Computed values

Calculations on Hf₂ZrInC in P4/mmm, no. 123 with DFT-PBEsol yield a density of states within about 0.2 eV of the Fermi energy of 0.495 states/eV per atom, a modulus of rigidity (Hill average) of 82.59 GPa, an E_Hill of 209.5 GPa, a C11 of 299.4 GPa, a C12 of 81.23 GPa and a C13 of 79.48 GPa.
Calculations on HfTiO in P3m1, no. 156 (using the HfZrO cell parameters) with SCAN+rVV10 yield a density of states within about 0.2 eV of the Fermi energy of 0.319 states/eV per atom and an average vF of 4.775 10⁵ m/s.